tetragonal Ag3In2Sc [#123]
functional: vdW-DF-cx
calculated E_gap: 0.00 eV

rhombohedral Al2CuNi (11-20) surface [#160], 6.8 Å film
functional: HSE06
calculated E_gap: 0.00 eV

Os7Ru2As6 [R3]
functional: HSE06
calculated E_gap: 0.00 eV

AuO [P21/c], (110) surface, 7.8 Å film
functional: HSE06
calculated E_gap: 0.73 eV

tetragonal Cr4Mo3 (110) surface [#139], 8.4 Å film
functional: HSE06
calculated E_gap: 0.00 eV

VOF [P41212], (001) surface, 7.6 Å film
functional: r2SCAN+D3(BJ)-ATM
calculated E_gap: 0.29 eV

cubic InLaMgZn (110) surface [#216], 12.8 Å film
functional: HSEsol
calculated E_gap: 0.00 eV

tetragonal thallium gallium diselenide (100) surface [#140], 8.0 Å film
functional: r2SCAN
calculated E_gap: 1.20 eV
experiment: bulk TlGaSe2 (monoclinic, C2/c): band gap 1.95 eV (indirect)

orthorhombic AuCaSr2 (010) surface [#62], 10.3 Å film
functional: HSE06
calculated E_gap: 0.00 eV

Pd7In [I4/mmm], (100) surface, 3.9 Å film
functional: HSE06
calculated E_gap: 0.00 eV

orthorhombic HfPdSi2 [#26]
functional: HSE06
calculated E_gap: 0.00 eV

rhombohedral CdMgSTe (11-20) surface [#160], 4.3 Å film
functional: r2SCAN+D3(BJ)-ATM
calculated E_gap: 3.00 eV

orthorhombic B2NiW2 (010) surface [#71], 4.5 Å film
functional: HSE12s
remark: doubtful
calculated E_gap: 0.44 eV

monoclinic AcLaS4 (010) surface [#8], 7.7 Å film
functional: HISS+SOC
calculated E_gap: 2.95 eV

Ti6Al2C [Fm-3m], (111) surface, 18.9 Å film
functional: HSE06
calculated E_gap: 0.00 eV

Ag3Te2 [P-421m], (001) surface, 15.4 Å film
functional: HSE06
calculated E_gap: 0.00 eV

tetragonal Al4InPSb4 (100) surface [#82], 19.2 Å film
functional: HSE06
calculated E_gap: 1.14 eV

trigonal BiCl6CsMn (11-20) surface [#149], 6.8 Å film
functional: r2SCAN
calculated E_gap: 3.75 eV

monoclinic As4Bi4S3Se8Te [#6]
functional: SCAN0
calculated E_gap: 1.18 eV

Ru4Ir4Ni [I4/mmm], (001) surface, 3.8 Å film
functional: HSE06
calculated E_gap: 0.00 eV

CsKCa2Sb2 [P4mm]
functional: HSE06
calculated E_gap: 2.08 eV

hexagonal Au5Y3 (10-10) surface [#189], 6.3 Å film
functional: r2SCAN
calculated E_gap: 0.00 eV

tetragonal AgBiF4 [#109]
functional: HISS+SOC
calculated E_gap: 4.52 eV

SiO2 [R32]
functional: HSE06@PBE
calculated E_gap: 7.50 eV
experiment: SiO2 (α-quartz, P3121): band gap 8.9 eV

tetragonal H4PdRb2 (100) surface [#136], 14.5 Å film
functional: HISS
calculated E_gap: 4.54 eV

hexagonal As2In2Mg (0001) surface [#194], 8.6 Å film
functional: HSE06
calculated E_gap: 0.00 eV

orthorhombic Ag2Pd3Sn (010) surface [#65], 18.4 Å film
functional: r2SCAN+SOC
calculated E_gap: 0.00 eV

monoclinic InSbTe3 [#10], ultrathin sheet, 2 layers
functional: LDA
calculated E_gap: 0.00 eV

hexagonal B6CrHf2 (10-10) surface [#191], 9.2 Å film
functional: r2SCAN
calculated E_gap: 0.00 eV

tetragonal Fe3LaTa2 (101) surface [#123], 11.6 Å film
functional: r2SCAN
calculated E_gap: 0.00 eV

monoclinic Cd4MgSe5 (010) surface [#8], 6.4 Å film
functional: HSE12s
calculated E_gap: 2.60 eV

monoclinic PtS2Se2Ta [#8]
functional: HSE12s
calculated E_gap: 0.00 eV